Simulation summary

At the DFT-PBEsol level, Sb(Sn) in triclinic TlHSnF6 in P1 (1 in 4) shows a length of lattice vector a of 4.959 angstrom, a unit-cell parameter b of 5.396 angstrom, a unit-cell parameter c of 5.875 angstrom, a mean distance between the dopant and its 6 nearest neighbours of 2.082 angstrom and a ΔV_atom/V_atom of 0.719 %.
At the DFT-r2SCAN level, hexagonal Sc6WSb2 in P-62m shows a length of lattice vector a of 7.602 angstrom, a unit-cell parameter c of 4.126 angstrom, a volumetric mass density of 5.606 g cm⁻³, an avg. NN distance r_NN of 2.879 angstrom and a min. internuclear distance of 2.742 angstrom.
According to DFT-r2SCAN, Ag2Ga2SeTe3 in C2 has a length of lattice vector a of 13.28 angstrom, a unit-cell parameter b of 6.325 angstrom and a unit-cell parameter c of 6.243 angstrom.
At the DFT-r2SCAN level, P(O) in α-tellurium(IV) oxide in P4_12_12 (6.25% P) shows a length of lattice vector a of 4.955 angstrom, a unit-cell parameter c of 7.858 angstrom, a mean distance between the dopant and its 2 nearest neighbours of 2.511 angstrom and a ΔV_atom/V_atom of 6.504 %.
According to DFT-r2SCAN, BaAl2Se2Te2 in Cccm has a length of lattice vector a of 6.517 angstrom, a unit-cell parameter b of 11.89 angstrom and a unit-cell parameter c of 11.92 angstrom.
At the DFT-r2SCAN level, tetragonal Ga3AlP2As2 in P-4m2 shows a length of lattice vector a of 3.939 angstrom and a unit-cell parameter c of 11.10 angstrom.
According to DFT-r2SCAN, monoclinic Sc4InAlN6 in Pm has a length of lattice vector a of 5.458 angstrom, a unit-cell parameter b of 3.170 angstrom and a unit-cell parameter c of 7.752 angstrom.
At the DFT-PBEsol level, tetragonal Y2Pt9Ag in P4/mmm shows a length of lattice vector a of 4.020 angstrom and a unit-cell parameter c of 12.10 angstrom.